Relaxed structures from a DFT study of an O vacancy near the interface of amorphous La2O3 on amorphous HfO2

They can include metastable forms and reference structures, such as a clean host or a free molecule. Learned potentials proposed many of the starting structures, and made any amorphous part.

A periodic cell (Hf40La36O133, charge +2), relaxed in r2SCAN:
209
Lattice="11 0 0 0 11 0 0 0 24.8596" pbc="T T T"
La 1.978 9.102 0.118
La 1.186 4.748 0.326
O 4.445 6.187 0.315
O 8.328 2.273 0.448
Hf 9.642 7.114 0.351
O 0.577 7.34 0.873
O 0.759 10.833 0.853
La 7.682 10.542 0.981
La 4.304 1.974 1.122
O 0.36 3.012 1.476
O 8.874 8.511 1.483
La 7.507 4.454 1.605
O 5.921 8.586 1.613
O 9.509 5.611 1.716
O 2.887 8.528 2.076
O 5.992 0.624 2.167
O 3.744 3.812 2.383
La 3.993 6.058 2.9
La 0.713 0.784 2.985
O 3.223 0.857 3.107
O 6.329 5.787 3.128
La 4.541 9.809 3.229
O 9.389 0.172 3.266
La 0.748 7.961 3.36
La 7.66 7.765 3.493
O 8.095 3.515 3.615
La 10.574 4.271 3.698
O 1.536 5.859 3.747
La 7.495 1.251 4.027
La 3.403 2.799 4.542
O 9.71 7.876 4.506
O 6.585 9.514 4.513
O 1.06 10.034 4.493
O 0.914 2.558 4.552
O 3.886 8.148 4.933
O 4.216 4.939 5.077
O 5.699 2.261 5.291
La 6.539 4.536 5.377
La 9.839 10.099 5.709
O 7.297 6.712 5.848
O 10.011 4.404 5.884
O 8.459 0.941 6.185
La 2.638 10.544 6.251
La 2.575 6.426 6.352
O 0.644 7.67 6.532
La 5.614 8.249 6.572
La 9.573 6.575 6.668
O 2.768 1.954 6.782
La 0.415 2.671 6.94
O 5.074 10.498 7.137
O 0.536 10.921 7.203
La 6.552 1.247 7.449
O 1.648 4.581 7.658
O 9.143 8.859 7.664
O 3.059 8.783 7.794
O 6.444 3.608 7.855
O 4.348 5.899 7.858
La 3.901 3.54 8.21
La 0.645 8.903 8.526
O 9.521 5.953 9.005
O 5.887 8.121 9.109
O 0.291 2.495 9.371
La 4.369 10.037 9.411
O 4.524 1.449 9.496
O 7.348 0.17 9.591
La 7.603 4.766 9.572
La 8.033 8.89 9.689
La 0.618 5.05 9.923
O 1.758 7.112 9.937
La 4.048 6.646 9.977
O 2.082 10.391 9.995
La 9.643 0.914 10.225
O 2.867 4.076 10.314
O 10.229 9.554 10.442
La 2.078 1.541 10.587
O 8.499 2.972 10.564
O 5.794 4.136 11.171
La 6.205 1.806 11.298
O 3.928 8.597 11.546
La 1.365 8.787 11.722
O 8.055 5.583 11.934
O 0.045 1.414 12.142
O 7.512 9.296 12.219
O 3.782 1.627 12.286
O 10.859 6.987 12.273
O 8.425 1.008 12.407
O 0.93 4.556 12.43
O 4.443 5.937 12.354
La 3.205 3.934 12.689
La 9.462 3.297 12.826
Hf 6.344 5.117 12.906
La 8.75 7.512 13.051
O 1.913 10.559 13.235
Hf 4.286 7.745 13.334
O 7.125 3.219 13.373
O 2.293 7.406 13.549
O 5.935 0.713 13.606
Hf 7.748 10.662 13.6
O 6.283 7.146 13.671
Hf 0.779 6.134 13.812
Hf 0.28 0.514 13.935
Hf 3.661 0.461 13.963
O 9.759 9.988 14.078
O 1.777 1.936 14.383
O 4.377 9.535 14.374
O 5.22 4.401 14.542
O 10.604 4.608 14.742
O 10.189 2.028 14.819
O 7.946 5.791 14.843
O 2.319 4.885 14.866
O 10.398 7.353 14.923
Hf 6.292 2.349 14.99
O 4.253 2.012 15.077
O 7.668 8.963 15.389
O 4.492 7.147 15.477
O 7.72 0.781 15.56
Hf 1.054 3.325 15.577
Hf 6.599 7.059 15.77
Hf 9.774 8.937 15.997
O 2.819 10.877 15.96
O 8.021 3.371 16.126
O 0.039 10.896 16.112
Hf 4.026 4.774 16.151
Hf 9.352 5.282 16.235
Hf 4.039 9.111 16.368
O 5.283 0.105 16.504
Hf 9.435 1.416 16.695
O 2.739 3.311 16.81
O 5.394 3.033 16.921
O 8.62 7.105 17.026
Hf 6.922 10.241 17.049
Hf 3.791 1.491 17.15
O 0.146 5.887 17.06
O 2.312 8.38 17.138
O 10.779 2.988 17.168
O 5.909 5.558 17.214
O 5.832 8.448 17.247
O 8.906 10.406 17.428
Hf 1.507 10.293 17.518
O 3.319 6.024 17.607
O 10.902 8.859 17.712
Hf 7.067 3.605 17.915
O 1.897 1.283 18.062
O 7.98 1.798 18.15
O 8.698 4.792 18.182
Hf 1.389 6.684 18.272
O 3.583 10.286 18.273
O 10.26 1.007 18.94
Hf 4.831 6.343 18.906
Hf 0.779 2.712 19.042
O 1.472 4.623 19.018
O 6.342 10.334 18.992
O 4.613 1.7 19.115
Hf 8.932 6.529 19.149
O 8.514 8.512 19.218
Hf 9.952 9.938 19.3
O 6.863 6.524 19.632
O 1.025 10.178 19.555
O 10.858 7.044 19.733
O 4.492 4.591 19.758
Hf 4.571 10.812 19.916
O 7.024 3.065 19.998
O 2.791 6.704 20.103
O 4.812 8.038 20.084
Hf 8.709 1.812 20.171
Hf 6.737 8.618 20.156
O 10.168 3.208 20.305
Hf 5.146 2.958 20.715
O 1.901 2.643 20.759
Hf 2.412 4.789 20.847
O 8.577 10.847 20.755
O 9.063 5.814 21.263
O 10.366 9.197 21.294
O 3.296 9.815 21.325
O 5.932 10.055 21.416
O 0.629 5.248 21.507
Hf 1.294 9.987 21.485
O 4.435 1.199 21.634
O 7.623 7.948 21.817
Hf 3.647 7.666 21.868
O 3.719 3.631 22.036
Hf 10.81 7.09 21.953
O 8.767 2.273 22.233
Hf 10.088 4.077 22.24
O 6.16 4.133 22.304
O 1.568 8.158 22.399
Hf 7.375 5.943 22.502
Hf 8.572 9.628 22.545
O 1.085 0.537 22.616
O 2.975 5.92 22.65
O 5.403 6.643 22.665
Hf 2.496 2.091 22.782
Hf 5.009 10.675 23.096
O 0.613 3.135 23.294
O 9.718 8.16 23.409
O 8.449 4.466 23.478
Hf 4.521 4.799 23.645
O 10.618 5.794 23.641
Hf 7.314 2.67 23.678
O 4.141 8.79 23.675
O 6.165 1.046 23.931
O 6.706 9.452 23.876
O 3.394 0.64 24.027
O 9.059 10.839 23.953
O 3.052 3.43 24.36
O 7.441 6.653 24.45
La 10.556 1.439 24.604
Hf 5.717 7.763 24.697
O 5.846 3.679 24.833

A periodic cell (Hf40La36O133), relaxed in r2SCAN:
209
Lattice="11 0 0 0 11 0 0 0 24.8596" pbc="T T T"
La 1.985 9.181 0.09
La 1.201 4.713 0.316
O 4.413 6.178 0.293
Hf 9.674 7.131 0.344
O 8.276 2.161 0.379
O 0.593 7.381 0.857
La 7.615 10.565 0.913
O 0.733 10.854 0.87
La 4.356 1.954 1.106
O 0.308 3.032 1.504
La 7.607 4.35 1.456
O 8.87 8.53 1.451
O 5.905 8.575 1.586
O 9.526 5.634 1.713
O 2.896 8.573 2.061
O 6.004 0.607 2.258
O 3.719 3.805 2.371
La 4.045 6.01 2.844
La 0.758 0.801 2.973
O 6.386 5.711 3.047
O 3.248 0.845 3.129
La 4.563 9.797 3.236
La 0.799 7.972 3.328
O 9.49 0.149 3.402
La 7.698 7.712 3.416
O 8.167 3.474 3.542
La 10.603 4.284 3.685
O 1.583 5.876 3.757
La 7.57 1.233 4.008
O 0.972 2.59 4.544
La 3.458 2.78 4.54
O 9.738 7.84 4.465
O 6.617 9.426 4.516
O 1.105 10.027 4.484
O 4.286 4.949 5.039
O 3.879 8.203 4.993
O 5.768 2.259 5.264
La 6.61 4.51 5.281
La 9.875 10.073 5.691
O 7.327 6.662 5.814
O 10.004 4.373 5.877
O 8.488 0.92 6.196
La 2.654 10.464 6.245
La 2.612 6.403 6.323
O 0.683 7.677 6.507
La 9.609 6.569 6.626
La 5.686 8.233 6.552
O 2.826 1.926 6.746
La 0.479 2.626 6.91
O 5.072 10.462 7.129
O 0.567 10.873 7.198
La 6.568 1.229 7.416
O 1.666 4.557 7.64
O 9.103 8.833 7.656
O 6.463 3.542 7.933
O 4.333 5.848 7.885
O 3.069 8.703 7.852
La 3.908 3.506 8.257
La 0.652 8.839 8.547
O 9.606 6.032 8.95
O 5.917 8.125 9.106
O 0.474 2.4 9.326
La 4.367 9.982 9.393
O 7.408 0.238 9.535
O 4.479 1.389 9.545
La 7.689 4.827 9.553
La 8.058 8.923 9.699
La 0.572 4.955 9.91
La 3.979 6.632 9.973
O 1.7 7.097 10.014
O 2.09 10.336 10.014
La 9.703 0.986 10.179
O 2.882 4.065 10.358
O 10.241 9.612 10.408
O 9.039 3.329 10.533
La 2.132 1.463 10.687
O 5.869 4.115 11.117
La 6.147 1.796 11.293
O 3.92 8.595 11.569
O 7.853 5.933 11.746
La 1.31 8.86 11.778
O 8.368 1.168 12.145
O 0.097 1.353 12.205
O 4.412 5.904 12.345
O 7.63 9.535 12.332
O 3.857 1.649 12.359
O 0.921 4.641 12.412
O 10.795 7.093 12.352
La 3.145 3.926 12.766
Hf 6.359 5.155 12.823
La 9.604 3.245 12.863
La 8.676 7.666 13.094
O 2.04 10.716 13.23
O 7.189 3.31 13.34
Hf 4.235 7.709 13.329
O 6.029 0.77 13.601
O 2.229 7.48 13.581
Hf 8.037 10.964 13.631
O 6.233 7.191 13.674
Hf 0.734 6.163 13.817
Hf 3.872 0.375 13.993
Hf 0.411 0.584 14.122
O 9.873 9.882 14.118
O 4.425 9.445 14.422
O 5.221 4.38 14.482
O 9.594 1.534 14.555
O 1.358 2.272 14.618
O 10.588 4.552 14.721
O 7.904 5.827 14.825
O 2.385 5.026 14.878
Hf 6.289 2.46 14.957
O 10.319 7.236 15.019
O 4.198 1.996 15.069
O 7.66 8.951 15.436
O 4.456 7.056 15.48
O 7.501 0.775 15.667
Hf 6.562 7.108 15.747
O 2.732 10.871 15.909
Hf 1.13 3.701 15.959
O 8.058 3.347 16.074
Hf 4.123 4.888 16.122
Hf 9.729 8.912 16.056
O 10.997 0.01 16.188
Hf 9.371 5.393 16.158
Hf 3.962 9.092 16.409
O 5.135 0.019 16.49
Hf 9.297 1.431 16.674
O 5.452 3.018 16.874
O 2.909 3.423 16.871
O 0.386 5.658 16.894
Hf 6.844 10.247 17.031
O 8.692 7.162 17.05
Hf 3.779 1.521 17.168
O 10.688 2.905 17.157
O 5.935 5.568 17.198
O 2.235 8.364 17.169
O 5.767 8.439 17.218
O 8.84 10.421 17.422
Hf 1.456 10.334 17.547
O 3.339 6.03 17.637
O 10.858 8.912 17.736
Hf 7.098 3.646 17.89
O 1.866 1.362 18.043
O 8.755 4.853 18.075
O 7.893 1.803 18.187
Hf 1.423 6.606 18.289
O 3.501 10.289 18.269
O 1.432 4.504 19.002
Hf 4.837 6.254 18.964
O 6.272 10.297 18.979
O 10.128 1.033 19.069
O 4.646 1.673 19.135
Hf 0.597 2.623 19.156
Hf 8.893 6.508 19.187
O 8.487 8.495 19.225
Hf 9.864 10.001 19.322
O 6.853 6.501 19.625
O 0.944 10.285 19.564
O 10.859 6.943 19.657
O 7.041 3.357 19.909
O 4.491 4.563 19.851
Hf 4.501 10.774 19.933
O 2.719 6.642 20.084
O 4.786 7.945 20.084
Hf 6.698 8.606 20.15
Hf 8.445 1.843 20.326
O 9.973 3.265 20.317
O 1.75 2.597 20.827
Hf 5.253 2.805 20.811
Hf 2.44 4.68 20.82
O 8.479 10.757 20.782
O 10.344 9.115 21.246
O 3.179 9.669 21.182
O 9.064 5.831 21.289
O 5.781 9.949 21.406
O 0.646 5.193 21.502
Hf 1.236 9.939 21.476
O 4.187 1.074 21.64
Hf 3.622 7.645 21.849
O 7.576 7.925 21.806
Hf 10.825 7.018 21.936
O 3.732 3.509 22.036
Hf 10.095 4.035 22.263
O 6.139 4.205 22.322
O 8.978 2.197 22.375
O 1.545 8.115 22.425
Hf 7.366 5.936 22.52
Hf 8.561 9.568 22.534
O 2.986 5.848 22.592
O 1.085 0.444 22.675
O 5.387 6.665 22.687
Hf 2.472 2.023 22.812
Hf 5.023 10.728 23.109
O 0.627 3.115 23.342
O 9.702 8.074 23.366
Hf 7.223 2.594 23.487
O 8.414 4.402 23.464
Hf 4.505 4.774 23.621
O 4.129 8.82 23.641
O 10.623 5.747 23.656
O 6.713 9.439 23.839
O 9.106 10.718 23.971
O 3.377 0.592 24.098
O 6.081 0.995 24.19
O 3.053 3.397 24.373
O 7.423 6.63 24.462
La 10.464 1.443 24.579
Hf 5.69 7.753 24.658
O 5.83 3.643 24.792

A periodic cell (Hf40La36O133, charge +1, net moment 1 μB), relaxed in r2SCAN:
209
Lattice="11 0 0 0 11 0 0 0 24.8596" pbc="T T T"
La 1.973 9.156 0.102
La 1.205 4.732 0.306
O 4.437 6.174 0.313
O 8.291 2.216 0.381
Hf 9.659 7.132 0.351
O 0.588 7.363 0.866
La 7.635 10.559 0.929
O 0.718 10.848 0.863
La 4.336 1.964 1.11
O 0.325 3.034 1.482
La 7.566 4.396 1.522
O 8.878 8.54 1.464
O 5.913 8.578 1.607
O 9.506 5.647 1.734
O 2.887 8.565 2.063
O 5.998 0.617 2.212
O 3.726 3.81 2.376
La 4.027 6.034 2.876
La 0.734 0.797 2.981
O 3.234 0.855 3.124
O 6.364 5.744 3.081
La 4.55 9.803 3.231
La 0.773 7.97 3.338
O 9.453 0.162 3.384
La 7.686 7.736 3.45
O 8.131 3.479 3.568
La 10.586 4.286 3.688
O 1.563 5.876 3.767
La 7.523 1.23 4.03
La 3.425 2.799 4.538
O 9.728 7.856 4.492
O 6.604 9.472 4.511
O 1.089 10.03 4.49
O 0.937 2.582 4.55
O 3.891 8.165 4.952
O 4.256 4.941 5.062
O 5.728 2.255 5.286
La 6.584 4.519 5.326
La 9.858 10.091 5.691
O 7.309 6.692 5.828
O 9.986 4.392 5.874
O 8.467 0.93 6.209
La 2.654 10.54 6.241
La 2.586 6.428 6.33
O 0.652 7.665 6.543
La 5.648 8.249 6.554
La 9.581 6.572 6.661
O 2.781 1.957 6.775
La 0.419 2.665 6.928
O 5.091 10.494 7.132
O 0.552 10.923 7.195
La 6.563 1.252 7.452
O 1.642 4.58 7.642
O 9.134 8.841 7.663
O 3.059 8.796 7.806
O 6.444 3.611 7.857
O 4.33 5.899 7.864
La 3.908 3.543 8.205
La 0.653 8.91 8.524
O 9.524 5.939 8.999
O 5.892 8.117 9.108
O 0.288 2.495 9.367
La 4.373 10.039 9.405
O 4.523 1.449 9.5
O 7.346 0.168 9.598
La 7.599 4.768 9.57
La 8.036 8.891 9.688
La 0.623 5.047 9.91
O 1.752 7.119 9.943
La 4.041 6.655 9.977
O 2.085 10.398 10
La 9.64 0.921 10.237
O 2.865 4.071 10.304
O 10.231 9.564 10.436
La 2.077 1.546 10.592
O 8.481 2.969 10.563
O 5.784 4.145 11.168
La 6.202 1.809 11.305
O 3.925 8.607 11.548
La 1.358 8.805 11.728
O 8.047 5.592 11.934
O 0.04 1.421 12.153
O 7.509 9.3 12.218
O 3.775 1.633 12.292
O 10.854 7.015 12.289
O 8.419 1.01 12.415
O 0.942 4.586 12.41
O 4.43 5.947 12.353
La 3.201 3.937 12.692
La 9.452 3.292 12.845
Hf 6.334 5.125 12.902
La 8.741 7.518 13.06
O 1.907 10.571 13.245
Hf 4.276 7.757 13.337
O 7.113 3.223 13.368
O 5.927 0.713 13.605
O 2.284 7.428 13.559
Hf 7.742 10.66 13.609
O 6.271 7.156 13.666
Hf 0.781 6.138 13.811
Hf 0.272 0.52 13.961
Hf 3.655 0.472 13.977
O 9.762 9.98 14.078
O 1.766 1.952 14.393
O 4.367 9.544 14.383
O 5.22 4.411 14.534
O 10.602 4.602 14.709
O 10.174 2.03 14.826
O 2.325 4.888 14.854
O 7.936 5.813 14.851
O 10.366 7.321 14.944
Hf 6.291 2.35 14.996
O 4.25 2.024 15.082
O 7.659 8.981 15.378
O 4.484 7.156 15.478
O 7.705 0.78 15.55
Hf 1.048 3.34 15.595
Hf 6.582 7.081 15.766
Hf 9.766 8.947 16.019
O 2.813 10.892 15.971
O 8.043 3.344 16.11
Hf 4.029 4.772 16.147
O 0.039 10.902 16.116
Hf 9.403 5.375 16.207
Hf 4.027 9.124 16.381
O 5.272 0.132 16.511
Hf 9.389 1.464 16.719
O 2.743 3.316 16.802
O 5.386 3.055 16.921
O 0.252 5.852 16.981
O 8.665 7.172 17.027
Hf 6.909 10.266 17.056
Hf 3.789 1.508 17.177
O 10.779 2.986 17.176
O 5.922 5.571 17.205
O 2.31 8.383 17.16
O 5.832 8.476 17.226
O 8.894 10.422 17.422
Hf 1.495 10.305 17.529
O 3.337 6.006 17.614
O 10.892 8.885 17.727
Hf 7.073 3.669 17.888
O 1.887 1.302 18.08
O 8.737 4.849 18.112
O 7.898 1.799 18.154
Hf 1.417 6.648 18.279
O 3.574 10.299 18.277
Hf 4.838 6.298 18.939
O 10.182 1.054 18.952
O 1.476 4.591 19.023
O 6.326 10.325 18.997
O 4.652 1.695 19.149
Hf 0.72 2.7 19.077
Hf 8.927 6.536 19.17
O 8.516 8.52 19.231
Hf 9.917 9.989 19.304
O 6.87 6.53 19.614
O 0.983 10.249 19.561
O 10.872 6.999 19.71
O 4.528 4.579 19.816
O 7.076 3.292 19.927
Hf 4.551 10.8 19.937
O 2.79 6.674 20.103
O 4.812 8.002 20.088
Hf 8.592 1.856 20.218
Hf 6.726 8.618 20.153
O 10.089 3.246 20.293
O 1.837 2.636 20.795
Hf 5.239 2.878 20.779
Hf 2.447 4.737 20.844
O 8.563 10.835 20.763
O 9.071 5.829 21.276
O 10.362 9.162 21.271
O 3.253 9.743 21.271
O 5.881 10.026 21.421
O 0.656 5.228 21.512
Hf 1.275 9.965 21.478
O 4.292 1.134 21.662
O 7.605 7.944 21.813
Hf 10.827 7.057 21.944
Hf 3.643 7.652 21.861
O 3.754 3.569 22.035
Hf 10.103 4.063 22.248
O 8.902 2.25 22.296
O 6.17 4.191 22.321
O 1.565 8.136 22.409
Hf 7.386 5.946 22.521
Hf 8.585 9.604 22.524
O 1.091 0.493 22.641
O 2.989 5.882 22.634
O 5.405 6.659 22.685
Hf 2.505 2.05 22.788
Hf 5.001 10.679 23.118
O 0.628 3.131 23.314
O 9.72 8.129 23.389
O 8.441 4.433 23.479
Hf 7.266 2.627 23.557
Hf 4.526 4.789 23.635
O 10.621 5.776 23.651
O 4.132 8.795 23.672
O 6.702 9.437 23.866
O 9.068 10.796 23.944
O 3.372 0.596 24.082
O 6.106 1.012 24.071
O 3.063 3.406 24.359
O 7.443 6.644 24.466
La 10.508 1.453 24.578
Hf 5.707 7.753 24.686
O 5.845 3.655 24.808

A periodic cell (Hf40La36O133, charge -2), relaxed in r2SCAN:
209
Lattice="11 0 0 0 11 0 0 0 24.8596" pbc="T T T"
La 2.06 9.262 0.029
La 1.194 4.734 0.272
O 4.434 6.186 0.278
Hf 9.715 7.157 0.321
O 8.32 2.233 0.454
O 0.644 7.433 0.781
La 7.649 10.54 0.946
O 0.791 10.908 0.887
La 4.433 1.973 1.095
La 7.7 4.378 1.411
O 0.339 3.053 1.54
O 8.967 8.527 1.506
O 5.948 8.602 1.56
O 9.639 5.655 1.7
O 2.924 8.609 2.049
O 6.05 0.609 2.355
O 3.772 3.792 2.402
La 4.073 6 2.777
La 0.816 0.824 2.975
O 6.412 5.73 3.058
O 3.284 0.834 3.176
La 0.793 8.005 3.218
La 4.607 9.799 3.226
O 9.542 0.16 3.42
La 7.737 7.707 3.409
O 8.226 3.535 3.557
La 10.671 4.312 3.672
O 1.611 5.928 3.711
La 7.646 1.297 3.993
O 9.775 7.826 4.474
O 6.659 9.384 4.543
O 1.119 10.008 4.472
O 1.035 2.615 4.552
La 3.515 2.773 4.552
O 4.303 4.976 5.025
O 3.895 8.264 5.045
La 6.626 4.546 5.232
O 5.829 2.286 5.281
La 9.906 10.062 5.674
O 7.361 6.655 5.836
O 10.074 4.374 5.888
O 8.534 0.928 6.199
La 2.685 10.43 6.221
La 2.643 6.405 6.306
O 0.713 7.657 6.55
La 9.644 6.559 6.629
La 5.726 8.24 6.555
O 2.868 1.915 6.752
La 0.519 2.619 6.904
O 5.096 10.461 7.141
O 0.601 10.856 7.182
La 6.603 1.226 7.405
O 1.698 4.547 7.647
O 9.119 8.833 7.659
O 4.35 5.835 7.889
O 3.088 8.693 7.876
O 6.469 3.498 8.019
La 3.918 3.489 8.285
La 0.671 8.844 8.554
O 9.617 6.035 8.955
O 5.937 8.12 9.117
O 0.493 2.378 9.325
La 4.379 9.975 9.399
O 7.425 0.234 9.532
O 4.465 1.372 9.573
La 7.698 4.833 9.568
La 8.077 8.919 9.703
La 0.568 4.934 9.921
La 3.972 6.626 9.973
O 1.695 7.086 10.028
O 2.1 10.322 10.027
La 9.704 0.998 10.19
O 2.879 4.057 10.378
O 10.251 9.627 10.412
O 9.101 3.368 10.542
La 2.129 1.438 10.727
O 5.883 4.109 11.124
La 6.134 1.797 11.3
O 3.912 8.575 11.565
O 7.832 5.958 11.735
La 1.304 8.849 11.79
O 8.356 1.182 12.14
O 0.085 1.351 12.219
O 4.408 5.89 12.34
O 7.637 9.546 12.326
O 3.859 1.662 12.368
O 0.901 4.634 12.423
O 10.782 7.085 12.357
La 3.129 3.922 12.797
Hf 6.36 5.155 12.834
La 9.62 3.237 12.885
La 8.664 7.672 13.106
O 2.037 10.747 13.188
Hf 4.224 7.69 13.332
O 7.191 3.312 13.353
O 6.022 0.769 13.597
O 2.214 7.471 13.586
Hf 8.041 10.977 13.635
O 6.223 7.19 13.673
Hf 0.708 6.157 13.84
Hf 3.872 0.377 14.006
O 9.867 9.878 14.114
Hf 0.421 0.582 14.155
O 4.409 9.435 14.396
O 5.202 4.382 14.469
O 9.579 1.513 14.559
O 1.312 2.293 14.635
O 10.555 4.548 14.729
O 7.884 5.807 14.808
O 2.353 5.023 14.886
Hf 6.273 2.467 14.968
O 10.305 7.247 15.01
O 4.177 2.013 15.056
O 7.649 8.942 15.427
O 4.439 7.049 15.466
O 7.482 0.776 15.658
Hf 6.549 7.099 15.754
O 2.673 10.848 15.847
Hf 1.103 3.713 16.01
O 8.012 3.353 16.104
Hf 4.111 4.873 16.127
Hf 9.704 8.901 16.055
Hf 9.309 5.323 16.181
O 10.962 10.994 16.192
O 5.103 0.02 16.434
Hf 3.931 9.094 16.385
Hf 9.258 1.423 16.696
O 5.423 3.028 16.864
O 2.894 3.418 16.868
O 0.332 5.648 16.885
O 8.643 7.114 17.034
Hf 6.807 10.252 17.034
O 10.619 2.916 17.144
Hf 3.756 1.518 17.196
O 5.908 5.562 17.189
O 2.213 8.357 17.16
O 5.738 8.454 17.181
O 8.81 10.396 17.405
Hf 1.429 10.331 17.541
O 3.304 6.014 17.608
O 10.838 8.883 17.732
O 1.805 1.37 17.992
Hf 7.028 3.612 17.966
O 8.695 4.814 18.112
O 7.809 1.762 18.172
O 3.475 10.321 18.204
Hf 1.394 6.615 18.277
O 10.046 1.026 19.031
O 1.38 4.475 18.959
Hf 4.794 6.209 18.972
O 6.265 10.279 18.973
O 4.574 1.687 19.093
Hf 0.56 2.608 19.174
Hf 8.85 6.488 19.2
O 8.451 8.475 19.206
Hf 9.827 9.975 19.314
O 0.886 10.341 19.538
O 6.827 6.475 19.616
O 10.831 6.926 19.646
O 4.48 4.523 19.838
Hf 4.473 10.784 19.918
O 7.018 3.275 19.972
O 2.675 6.623 20.019
O 4.78 7.885 20.083
Hf 6.661 8.596 20.172
Hf 8.412 1.782 20.333
O 9.933 3.23 20.32
O 1.677 2.59 20.824
Hf 2.408 4.69 20.777
O 8.455 10.712 20.79
Hf 5.238 2.724 20.954
O 3.093 9.575 20.996
O 10.349 9.101 21.216
O 9.055 5.805 21.285
O 5.664 9.875 21.422
O 3.93 1.012 21.518
O 0.624 5.182 21.499
Hf 1.228 9.948 21.453
O 7.608 7.915 21.785
Hf 10.834 7.018 21.917
Hf 3.646 7.702 21.871
O 3.632 3.562 21.986
Hf 10.058 4.016 22.253
O 6.16 4.238 22.295
O 8.879 2.19 22.362
O 1.529 8.134 22.428
Hf 7.382 5.941 22.549
O 3.01 5.882 22.555
Hf 8.552 9.565 22.569
O 1.146 0.406 22.728
O 5.426 6.674 22.699
Hf 2.521 2.023 22.823
Hf 5.178 0.104 23.017
O 0.595 3.115 23.346
O 9.709 8.072 23.347
Hf 7.114 2.604 23.524
O 8.415 4.396 23.491
Hf 4.505 4.752 23.583
O 10.617 5.754 23.645
O 4.109 8.789 23.608
O 6.785 9.463 23.81
O 9.176 10.693 24.007
O 3.481 0.604 24.122
O 6.248 0.951 24.447
O 3.052 3.431 24.398
O 7.457 6.666 24.487
La 10.452 1.471 24.604
Hf 5.68 7.8 24.6
O 5.866 3.716 24.857
